Simulation summary

Crystal & Space group & Functional & Photon energy at which the absorption coefficient reaches 10 μm⁻¹ [eV] & Reflectivity at 589 nm [%] & Refractive index at 589 nm & Absorption index k at 589 nm & Refractive index at 193 nm & Absorption index k at 193 nm \\
\hline
AlB3N2P2 & Cm & evGW0@r²SCAN & 3.620 & 19.93 & 2.613 & 0.000 & 2.647 & 1.329 \\